| formula | space group | case | functional | remark | result |
|---|---|---|---|---|---|
| one adsorbed Ti atom at a B-type step (triangular, {111}-like step face) on Ti(0001) | - | - | transition-state theory on PBEsol | the same calculation in r2SCAN+rVV10 missed its lab check on barriers; functionals disagree on its spin; the prefactor is assumed, and may be tenfold off | exchange rate per path for step descent at 25 °C 2.4e+06 s⁻¹; exchange rate per path for step descent at 100 °C 3.4e+07 s⁻¹; exchange rate per path for step descent at 250 °C 7.1e+08 s⁻¹; exchange rate per path for step descent at 400 °C 3.9e+09 s⁻¹ |
| reaction Rh(acac)(cod)* → Rh(acac)* + cod* on Rh(111) precovered with 7.6 O per nm² | - | 1.57 nm² cell, acac: acetylacetonate, cod: 1,5-cyclooctadiene | harmonic transition-state theory on optB88-vdW//rev-vdW-DF2 | the same calculation in rev-vdW-DF2 missed its lab check on clean surfaces' barriers; the layer rearranges into a higher form than its reference, and a lower one may exist; the layer has a lower arrangement that the search missed; the search may have missed a lower arrangement of the layer; only an estimate, as no saddle converged; may be too fast, as any rise to the separated fragments isn't counted | log10(k_f/s⁻¹) at 200 °C -0.3; log10(k_f/s⁻¹) at 300 °C 2.2; log10(k_f/s⁻¹) at 400 °C 3.9 |
| bulk GaSb (F-43m) in which 3.12% of the antimony sites are occupied by selenium (impurity density 5.5×10²⁰ cm⁻³) | - | regular array of uncharged dopant atoms, r2SCAN+rVV10-optimized cell of the undoped host, spin-orbit effects omitted | r²SCAN | not checked against measurements; the sampled k-points may miss some valleys | E_F − E_CBM of the pure host at equal electron concentration with a homogeneous compensating background charge 0.539 eV |
| nickel germanide | Pnma | mode I cleavage on (001), structure type: MnP, cell edges: b < a < c, plane spacing at cut: 1.00 Å, termination: Ge (both sides) | r²SCAN | - | tensile stress across the cleavage plane when rigidly opened by 0.15 Å 13.1 GPa; tensile stress across the cleavage plane when rigidly opened by 0.3 Å 19.9 GPa; tensile stress across the cleavage plane when rigidly opened by 0.45 Å 22.3 GPa; tensile stress across the cleavage plane when rigidly opened by 0.6 Å 22.9 GPa; tensile stress across the cleavage plane when rigidly opened by 0.8 Å 21.1 GPa; tensile stress across the cleavage plane when rigidly opened by 1.05 Å 17.4 GPa |
| pair of Mo(110) electrodes separated by amorphous Al2O3 | - | Al atom (bonded to 2 O at 1.88 Å and 4 Mo at 2.66 to 3.09 Å; 2.2 Å into the amorphous Al2O3 from the electrode's outer plane) in a stack | LAK ΔSCF on r²SCAN geometries | atoms' shifts narrowly missed their lab check; one small model of the interface; the stack has a lower, rebuilt form; the shift's zero is unsure by a few tenths of an eV; the frozen core made Al's shifts 12% off in test molecules | Al 2p peak shift toward higher binding energy from the average position in a-Al2O3 at 3 to 5.5 Å from the metal surface -1.55 eV |
| fluorinated monoclinic HfO2(001) surface with 7.6 bridging F atoms per nm² | - | C atom (bonded to 3 C and Ru; one of 2 alike) of intact adsorbed Ru(EtCp)2, adsorbed at an areal density of 0.95/nm² | PBEsol ΔSCF on r²SCAN+rVV10 geometries | its lab check passed, but had no case like this; one of several forms of this termination; the surface is metastable, as it has a lower form | C 1s binding energy (referenced to the vacuum level of the adsorbate-free surface, calibrated to one measured line) 290.12 eV |
| bulk SiGe (F-43m) in which V substitutes for 6.25% of the Ge (N_V = 1.5×10²¹ cm⁻³) | - | ordered alloy, periodically repeated neutral dopants, lattice constants fixed at the undoped r2SCAN values, no SOC | HSE06 on r²SCAN geometries | not checked against measurements; its carriers are neither clearly free nor bound; the valence band edge is ill-defined | shift of the lowest majority-spin VBM-derived level upon doping -0.308 eV; spectral weight of the lowest level of the split valence band edge (majority spin) 78 %; shift of the second-lowest majority-spin VBM-derived level upon doping 1.482 eV; spectral weight of the next-to-lowest majority-spin level formed by the splitting of the top of the valence band 8 %; doping-induced shift of the third-lowest level of the split top of the valence band, majority-spin 2.178 eV; majority-spin spectral weight of the third-lowest split valence-band-edge level 11 % |
| Ge4SeS3 | P-1 | interstitial As, an ordered alloy | DD-RSH-CAM | - | As–Ge nearest-neighbour bond length for charge +3 2.46 Å; As–S nearest-neighbour bond length for charge +1 2.17 Å; As–S nearest-neighbour bond length for charge -1 2.18 Å |
| CoAl(110)/wz-AlN(0001)/CoAl(110) stack in short circuit | - | 8 cation planes thick, CsCl-type CoAl strained to fit the film, abrupt single-domain model, polarized from bottom to top, with one N vacancy in the outermost layer at the bottom interface, one per 42 Å², neutral cell, planes counted from the interface that the polarization points away from | r²SCAN+rVV10 | not checked against measurements | N(E_F) in cation plane 7 0.0040 per eV per cation; N(E_F) in cation plane 8 0.019 per eV per cation |
| reaction Ru(CH2CHCHCH2)(PhEt)* → Ru(cyclo[C(CHCH3)CHCHCHCHCH])(CH2CHCHCH2)* + H* on Ru(0001) precovered with 0.6 PhEt per nm² | - | 1.59 nm² cell, PhEt: ethylbenzene | harmonic transition-state theory on rev-vdW-DF2 | this method missed its lab check on clean surfaces' barriers; a bond is so stretched that an adsorbate may be little more than its pieces; the barrier may be far too high, as the path may not begin at the reactant's lowest pose; may be too fast, as any rise to the separated fragments isn't counted | log10(k_f/s⁻¹) at 200 °C 7.6; log10(k_f/s⁻¹) at 300 °C 8.4; log10(k_f/s⁻¹) at 400 °C 9.0 |
| orthorhombic antipolar Hf0.75Zr0.25O2 (space group No. 61, Pbca) containing uncompensated oxygen vacancies on 6.25% of the O sublattice | - | no applied stress, one SQS realization with cell contents Hf24Zr8O60 | r²SCAN | not checked against measurements | computed E_gap (counting any defect levels) 1.1 eV |
| clean TiO2-terminated (001) surface of tetragonal SrTiO3 | - | etch step CH2F2(g) → CH2F (on 1 O and 1 Ti) + F (on 1 Ti) (CH2F2 breaking its C-F bond), in-plane supercell area: 1.21 nm2 | ωB97M-V//r²SCAN+rVV10 | not checked against measurements | E_ads of the reactant prior to reaction (more negative = stronger binding) -0.68 eV; ΔE_rxn (separated reactants → product) -2.36 eV |